Simulation summary

| formula | symmetry | theory | density of states effective mass for electrons [m₀] | effective DOS Nc (T = 300 K) [per cm³] | gap to the next-higher conduction band in the same spin channel [eV] | energy separation to the opposite-spin conduction band minimum [eV] | hole effective mass [m₀] | hole DOS effective mass [m₀] |
|---|---|---|---|---|---|---|---|---|
| FeMnK2Cl6 | I4/m | r2SCAN+U | 0.79 | 1.8e+19 | 0.45 | 1.07 | 6.8 | 6.1 |